Computed values

With PBEsol, we obtain for neutral H in an interstitial position (H_i) in Y3Au2Ag3 (P31m, trigonal) (24-atom cell) a density of states within about 0.4 eV of the Fermi level of 0.594 states/eV per atom. With HSEsol, we obtain for Ba5Sn2Bi (I4/mcm) a density of states within about 0.4 eV of the Fermi level of 0.376 states/eV per atom. With PBEsol, we obtain for the (11-20) surface of Hg2Zn3Se3Te2 (R3m) (8.5 Å film) an ionization energy of 5.31 eV. With HSE06, we obtain for Pb incorporated on the Al sublattice (Pb_Al) in Ga3AlBAs5 (Imm2, orthorhombic) (1 in 5) (remark: doubtful: the k-mesh, or the interpolation on it, may be too coarse) a calculated widest gap near the Fermi level of 1.083 eV. Calculations on the (100) K2NiF4-type dibarium stannate surface (4.2 Å film) with PBEsol yield an ionization energy of 4.23 eV. With r²SCAN, we obtain for Y4PtZn2Al (R-3m, rhombohedral) a lattice constant a of 5.025 Å and a lattice constant c of 24.54 Å. With r²SCAN, we obtain for the (010) AuAg3 surface (Cmcm, orthorhombic) (9.9 Å film) (remark: doubtful) a density of states within about 0.2 eV of the Fermi level of 0.272 states/eV per atom. With PBEsol, we obtain for neutral antisite Cd on the In sublattice (Cd_In) in CuCd2InSe4 (Cm, monoclinic) (32-atom cell, from the pure elements) a defect formation energy of 0.31 eV. Calculations on the neutral F self-interstitial (F_i) in RbNaPtF6 (P312, trigonal) (27-atom cell, from the pure elements) with SevenNet-0 (machine-learned potential) yield a defect formation energy of -0.32 eV. Calculations on the neutral Ga vacancy (V_Ga) (site 2 of 4) in In2Ga4P5Sb (Cm, monoclinic) (36-atom cell, from the pure elements) with r²SCAN (remark: doubtful: it includes the strain energy of another functional's geometry) yield a defect formation energy of 4.47 eV. With TM, we obtain for Pb incorporated on the Sn sublattice (Pb_Sn) in CdSnPSb (P1, triclinic) (1 in 10) a calculated gap between filled and empty levels of 0.056 eV. With r²SCAN, we obtain for the (010) surface of Nb5Ge (Cmmm) (20.3 Å film) a work function of 4.86 eV. With r2SCAN+SOC, we obtain for the (11-20) WCuAl surface (P3_112, trigonal) (8.8 Å film) a surface energy of 2.14 J/m2. With r²SCAN, we obtain for Pt2PTe3 (P-3m1, trigonal) a density of states within about 0.4 eV of the Fermi level of 0.311 states/eV per atom. With vdW-DF2, we obtain for the (100) ZrPdSn surface (Pnma, orthorhombic) (13.0 Å film) a density of states within about 0.2 eV of the Fermi level of 0.606 states/eV per atom. Calculations on Cd3Zn3Se5Te (Cm, monoclinic) with HSE06 yield a volume of 26.9 Å³/atom. Calculations on TaMo2BC (Pmc2_1, orthorhombic) with HSE06 (remark: doubtful: it includes the strain energy of another functional's geometry) yield an energy of mixing from TaMo2B2 and TaMo2C2 in the P4/mbm structure of 54.89 meV/atom. Calculations on Fe2CoAl (F-43m, cubic) with PBEsol+DMFT yield a largest lasting moment of a d shell in the paramagnet of 2.331 μB and a largest instantaneous moment of a d shell of 2.614 μB. With PET-OMat-S (machine-learned potential), we obtain for the (110) ordered FeGe0.5Si0.5 surface (P4/mmm, tetragonal) (7.9 Å film) a surface energy of 1.17 J/m2. Calculations on the (100) surface of SrIr2SnSb (P4/nmm) (8.8 Å film) with r2SCAN+SOC yield a density of states within about 0.2 eV of the Fermi level of 0.502 states/eV per atom. With rMS-RPBEl, we obtain for the (10-10) surface of YZrP2 (R-3m) (5.5 Å film) a work function of 3.57 eV. Calculations on CrNi5 (P4/mmm, tetragonal) with HSE12 yield a density of states within about 0.2 eV of the Fermi level of 0.323 states/eV per atom, a spin polarisation near the Fermi level of -36.06 % and a largest spin moment on one atom of 3.002 μB. With PBEsol, we obtain for a film, in (10-11) orientation, of W3Te4 (about 14 Å thick, with Se for the outermost Te) a mean distance to the nearest neighbour of 2.668 Å, a height between the outermost atoms of 11.99 Å and a distance from a replaced site to the nearest atom of the rest of the film of 2.536 Å. Calculations on the (10-10) Ca2Cu3Zn surface (P6_3/mmc, hexagonal) (4.6 Å film) with MACE-MPA-0 (machine-learned potential) yield a surface energy of 0.57 J/m2.